Formula  Space group  Case  Theory  max. long-lived local moment mz (DMFT, PM phase) [Bohr magnetons]  Largest instantaneous local magnetic moment along one axis from DMFT [Bohr magnetons]
Bi2CuO4  P4/ncc, no. 130  double counting: following, kelvin: 600  r²SCAN+DMFT at 600 K, paramagnetic  0.82  0.93
calcite-type VBO3  R-3c  double counting: following, kelvin: 600  r²SCAN+DMFT at 600 K, paramagnetic  1.98  2.15